BiIn$_4$Te$_2$ (I4$_1$/amd), tin substituting for bismuth (Sn$_{\mathrm{Bi}}$), 1 in 4 | r²SCAN+SOC (remark: doubtful: it includes the strain energy of another functional's geometry) | ΔE$_{sub}$: 0.20 eV
TiZnSiO$_5$ (Cc), indium substituting for zinc (In$_{\mathrm{Zn}}$), 1 in 4 | r²SCAN+D3(BJ)-ATM | ΔE$_{sub}$: 0.92 eV
B3 zinc oxide, arsenic substituting for oxygen (As$_{\mathrm{O}}$), 1 in 16 | HSE06 (remark: doubtful: it includes the strain energy of another functional's geometry) | ΔE$_{sub}$: 5.71 eV
AlAu$_2$Ti (Fm$\bar{3}$m), silver substituting for gold (Ag$_{\mathrm{Au}}$), 1 in 16 | r²SCAN+rVV10+SOC | ΔE$_{sub}$: 0.57 eV
Sc2MoSi2 (P4/mbm), Nb substituting for Sc, 1 in 12 | GGA-PBEsol | ΔE$_{sub}$: 0.09 eV
ordered Sn$_{0.25}$Ge$_{0.75}$ (Cm), bismuth substituting for germanium (Bi$_{\mathrm{Ge}}$) (site 10 of 12), 1 in 36 | GGA-PBEsol | ΔE$_{sub}$: 0.74 eV
anti-CdI2-type dititanium oxide, rhenium substituting for titanium (Re$_{\mathrm{Ti}}$), 1 in 18 | r²SCAN+SOC | ΔE$_{sub}$: 2.80 eV
Hf5Ge3 (P63/mcm), In substituting for Hf (8-fold site), 1 in 20 | HSE06 | ΔE$_{sub}$: 2.22 eV
MoW$_2$NbS$_8$ (Pmm2), iron substituting for tungsten (Fe$_{\mathrm{W}}$) (site 2 of 2), 1 in 4 | rev-vdW-DF2 | ΔE$_{sub}$: 2.54 eV
In$_5$P$_2$AsSb$_2$ (Cm), silicon substituting for phosphorus (Si$_{\mathrm{P}}$), 1 in 6 | BEEF-vdW (remark: doubtful: it includes the strain energy of another functional's geometry) | ΔE$_{sub}$: 1.30 eV
AlNiHf$_4$ (I422), zinc substituting for aluminum (Zn$_{\mathrm{Al}}$), 1 in 4 | PET-OMat-S (machine-learned potential) | ΔE$_{sub}$: 0.44 eV
MgHOF (Pnma), N substituting for O, 1 in 8 | LAK (remark: doubtful: it includes the strain energy of another functional's geometry) | ΔE$_{sub}$: 5.32 eV